First-principles data

ωB97X-D3(BJ) gives gaseous MoCl3(OiPr) (name: trichloro(isopropoxo)molybdenum) a highest Hirshfeld spin population on one Cl atom of 0.13 and a Hirshfeld spin population on the isopropoxo ligand of 0.09.